Computed values

DFT-r2SCAN predicts that a (110) slab of Sc3CoZn2 in P4/mmm (4.5 Å thin film) (remark: doubtful) has a work function φ of 3.70 eV.
PET-OMat-S (machine-learned potential) gives a (10-10) slab of Sr6AlSb2 in P-62m (7.5 Å thin film) a surface energy per unit area of 0.36 J/m².
DFT-HSE06 predicts that Si on the Ga site (SiGa) in ordered In0.5Ga0.5As in R-3m (on 1 of 7 sublattice sites) has a near-Fermi-level density of states (DOS, window half-width ≈ 0.4 eV) of 0.399 states/eV per atom.
DFT-HSE06 predicts that Te on the Ca site (TeCa) in CaAl2O4 in P2_1/m (on 1 of 4 sublattice sites) has a lattice parameter a of 5.583 Å, a b-axis lattice constant of 3.775 Å, a lattice parameter c of 7.218 Å and a relative variation of the volume per atom of 3.360 %.